Computed values

6H-Ba4Ta2O9 (P63/m), -2.4% isotropic strain within the (0001) plane by PET-OMAD-S (machine-learned potential) => strain energy per atom 9.557 meV/atom, mean in-plane stress σ_∥ (positive = tensile) -3.728 GPa
SiGe (Cm), +3% uniaxial strain along [100] by GFN1-xTB (tight binding) => strain energy per atom 7.645 meV/atom, uniaxial tensile stress (negative in compression) 3.283 GPa
cubic SrTiO3, +2% isotropic strain within the (001) plane by DFT (PBE) => strain energy per atom 9.586 meV/atom, mean in-plane stress σ_∥ (positive = tensile) 6.303 GPa
monoclinic SrAg4PbO4 (C2), +3% biaxial strain in (010), no Poisson relaxation by MACE-MPA-0 (machine-learned potential) => strain energy per atom 11.37 meV/atom, mean in-plane stress σ_∥ (positive = tensile) 3.023 GPa
ordered W0.5Mo0.5S1.75Se0.25, nanosheet, +0.5% equibiaxial in-plane strain by DFT (PBE) => strain energy per atom 0.600 meV/atom, mean in-plane 2D stress (positive = tensile) 0.809 N/m
orthorhombic ordered Zr0.25Ti0.75O2 (C222), -1.5% isotropic strain within the (010) plane by DFT (PBE) => strain energy per atom 4.401 meV/atom, mean in-plane stress σ_∥ (positive = tensile) -3.785 GPa
orthorhombic FePdNi (Imm2), uniaxially strained by -1% along [010] by MACE-MPA-0 (machine-learned potential) => strain energy per atom 0.342 meV/atom, uniaxial tensile stress (negative in compression) -0.793 GPa
GeBiInTe4, nanosheet, +2.4% uniaxial strain along the shortest lattice vector by DFT (PBE) => strain energy per atom 1.541 meV/atom, uniaxial stress (tension positive) 1.036 N/m
cubic Ba2SnTiO6 (Fm-3m), +2% biaxial strain in (001), no Poisson relaxation by rigid-ion Morse (force field) => strain energy per atom 11.13 meV/atom, mean in-plane stress σ_∥ (positive = tensile) 6.289 GPa
tetragonal Cd2ZnSe3 (I-4m2), -1% isotropic strain within the (001) plane by MACE-MPA-0+D3(BJ) (machine-learned potential) => strain energy per atom 0.625 meV/atom, mean in-plane stress σ_∥ (positive = tensile) -0.380 GPa
rhombohedral ordered In0.5Ga1.5O3 (R3), uniaxially strained by -0.75% along [0001] by DFT (PBEsol) => strain energy per atom 0.551 meV/atom, uniaxial tensile stress (negative in compression) -1.776 GPa
TiO2 (P3121), +1% uniaxial strain along [11-20] by rigid-ion Morse (force field) => strain energy per atom 0.379 meV/atom, uniaxial tensile stress (negative in compression) 0.641 GPa
hexagonal Zr6MnTe2 (P-62m), +3% isotropic strain within the (10-10) plane by PET-OMat-S (machine-learned potential) => strain energy per atom 16.54 meV/atom, mean in-plane stress σ_∥ (positive = tensile) 3.942 GPa
monoclinic ZrO2 (P21/c), -1% uniaxial strain along [010] by SevenNet-l3i5+D3(BJ) (machine-learned potential) => strain energy per atom 0.840 meV/atom, uniaxial tensile stress (negative in compression) -2.169 GPa
trigonal MgZn5O6 (P3m1), uniaxially strained by +2% along [1-100] by PET-MAD-S 1.6 (machine-learned potential) => strain energy per atom 1.686 meV/atom, uniaxial tensile stress (negative in compression) 2.401 GPa
SnSi5 (P3m1), +1% biaxial strain in the (0001) plane by DFT-LDA => strain energy per atom 2.267 meV/atom, mean in-plane stress σ_∥ (positive = tensile) 1.753 GPa
orthorhombic BaAg2SnS4 (I222), strained +6.75% in shear between [100] and [010] by CHGNet 0.3.0 (machine-learned potential) => strain energy per atom 3.736 meV/atom, stress in shear 0.638 GPa
MgZnO2 (P3m1), +3% biaxial strain in the (0001) plane by DFT (PBE) => strain energy per atom 11.46 meV/atom, mean in-plane stress σ_∥ (positive = tensile) 4.957 GPa
tetragonal Ba2ZrSnO6 (P4/mmm), +1.2% isotropic strain within the (001) plane by MACE-MPA-0 (machine-learned potential) => strain energy per atom 3.737 meV/atom, mean in-plane stress σ_∥ (positive = tensile) 3.225 GPa
monoclinic TiSiO4 (P2), -3% isotropic strain within the (100) plane by rigid-ion Morse (force field) => strain energy per atom 5.308 meV/atom, mean in-plane stress σ_∥ (positive = tensile) -1.915 GPa
LaPb2TaO6 (C2/m), -2.4% biaxial strain in the (001) plane by MACE-MPA-0 (machine-learned potential) => strain energy per atom 8.618 meV/atom, mean in-plane stress σ_∥ (positive = tensile) -3.756 GPa
orthorhombic ordered Ge0.5Si0.5O2 (Cmmm), uniaxially strained by -1.5% along [100] by DFT (PBEsol) => strain energy per atom 3.305 meV/atom, uniaxial tensile stress (negative in compression) -7.816 GPa
tetragonal In2AsN (P-4m2), -3% isotropic strain within the (001) plane by PET-MAD-S 1.6 (machine-learned potential) => strain energy per atom 12.98 meV/atom, mean in-plane stress σ_∥ (positive = tensile) -3.315 GPa
orthorhombic ordered PbZr0.5Ti0.5O3 (Pmm2), +2.4% isotropic strain within the (010) plane by PET-MAD-S 1.6 (machine-learned potential) => strain energy per atom 8.593 meV/atom, mean in-plane stress σ_∥ (positive = tensile) 3.895 GPa
cubic ordered Al0.75In0.25As (P-43m), uniaxially strained by -1% along [110] by MACE-MPA-0+D3(BJ) (machine-learned potential) => strain energy per atom 0.634 meV/atom, uniaxial tensile stress (negative in compression) -0.849 GPa
trigonal ordered Hg0.5Zn0.5Se (P3m1), uniaxially strained by -2.4% along [1-100] by Stillinger-Weber (force field) => strain energy per atom 3.265 meV/atom, uniaxial tensile stress (negative in compression) -1.691 GPa
NaAlTe2 (I4/mcm), -0.5% biaxial strain in the (001) plane by DFT (PBEsol) => strain energy per atom 0.373 meV/atom, mean in-plane stress σ_∥ (positive = tensile) -0.282 GPa
GaAs, uniaxial strain ∥ [111]: -4.5%, transverse dimensions constant by PBE+D3(BJ) => strain energy per atom 21.21 meV/atom, uniaxial tensile stress (negative in compression) -6.704 GPa
orthorhombic ordered In0.5Ga0.5Se0.75Te0.25 (Fmm2), strained +3.6% in shear between [010] and [001] by DFT (PBEsol) => strain energy per atom 1.206 meV/atom, stress in shear 0.505 GPa
thortveitite-type Mn2P2O7 (C2/m), -0.5% biaxial strain in the (100) plane by SevenNet-0 (machine-learned potential) => strain energy per atom 0.325 meV/atom, mean in-plane stress σ_∥ (positive = tensile) -0.871 GPa
rhombohedral ZnSiS3 (R3c), uniaxially strained by +2% along [0001] by PET-OMat-S (machine-learned potential) => strain energy per atom 2.356 meV/atom, uniaxial tensile stress (negative in compression) 2.124 GPa
monoclinic Ti4Fe2O (C2/m), +1.5% biaxial strain in (001), no Poisson relaxation by PET-OMAD-S (machine-learned potential) => strain energy per atom 6.721 meV/atom, mean in-plane stress σ_∥ (positive = tensile) 5.404 GPa